Task: estimate the HSE result for Si on Ga's site near the interface of amorphous SiO2 on β-Ga2O3(-201) (2.5 Å into the β-Ga2O3 from interface 1) (remark: one site in one model; shallow levels aren't counted).
Answer: stable charge across the gap of β-Ga2O3 1 e